DFT results

| crystal | symmetry | theory | spectral width of the hyperbolic regime [eV] | average interband dielectric loss factor ε″ over the 800–2500 nm band |
|---|---|---|---|---|
| In1 La2 Pd2 | #65 | DFT-r2SCAN | 0.00 | 29 |
| As2 La4 P1 Te1 | #10 | r²SCAN+rVV10 | 0.00 | 0.90 |
| Co1 Fe1 Rh6 | #123 | DFT-r2SCAN | 0.00 | 79 |
| Ag3 Au1 Ba2 Ga4 | #115 | DFT-r2SCAN | 0.00 | 38 |
| Au1 Cu2 Ga1 | #59 | DFT-r2SCAN | 0.00 | 29 |
| Ag1 Ga3 Ge2 La3 | #189 | DFT-r2SCAN | 0.00 | 41 |
| Cu1 Mg1 Sr2 | #38 | DFT-r2SCAN | 0.00 | 34 |
| Au2 Sn2 Sr1 | #12 | DFT-r2SCAN | 0.00 | 16 |
| Ba2AgZn3 | Fmmm | DFT-r2SCAN | 0.00 | 35 |
| NiCu4Zn5 | P4/mmm | DFT-r2SCAN | 0.00 | 19 |
| Pd1 Zn3 Zr2 | #69 | DFT-r2SCAN | 0.00 | 38 |
| Ca2PtSi3 | P6/mmm | DFT-r2SCAN | 0.00 | 18 |
| Bi5 Ga1 Sr2 | #107 | r²SCAN+rVV10 | 0.00 | 46 |
| Ag1 Rh2 Zr3 | #123 | DFT-r2SCAN | 0.00 | 48 |
| Ag2 Pd1 Y1 | #63 | DFT-r2SCAN | 0.00 | 36 |
| Ga1 Hf1 | #141 | DFT-r2SCAN | 0.00 | 29 |
| B2 Co2 Ta1 | #139 | DFT-r2SCAN | 0.00 | 31 |
| Zr6Sn2O | P4/mnc | DFT-r2SCAN | 0.00 | 44 |
| Ca3 P4 Rh4 | #71 | DFT-r2SCAN | 0.00 | 34 |
| Sc5RhAl4 | P4/mmm | DFT-r2SCAN | 0.00 | 20 |
| Al1 Ga5 La6 | #71 | DFT-r2SCAN | 0.00 | 38 |
| Ag1 Ca8 Ga2 | #12 | DFT-r2SCAN | 0.00 | 34 |
| Ir1 N1 V2 | #166 | DFT-r2SCAN | 0.00 | 54 |
| Ba1 Ca5 Mg4 | #123 | DFT-r2SCAN | 0.00 | 20 |
| Ga4 Mg1 Ni1 | #63 | DFT-r2SCAN | 0.00 | 55 |
| Cu1 Pa1 S4 Tl1 | #11 | DFT-r2SCAN | 0.54 | 2.5 |
| Y4Cu3Zn | Pmmm | DFT-r2SCAN | 0.00 | 31 |
| Au2 La2 Sb1 | #127 | r²SCAN+rVV10 | 0.00 | 33 |
| Au4 Ca2 Si3 Zn1 | #115 | DFT-r2SCAN | 0.00 | 26 |
| Pd2AuAl2 | Cmc21 | DFT-r2SCAN | 0.00 | 35 |
| La6 Sn1 Zn5 | #65 | DFT-r2SCAN | 0.00 | 34 |
| Ag2 Sn2 Sr1 | #129 | DFT-r2SCAN | 0.00 | 27 |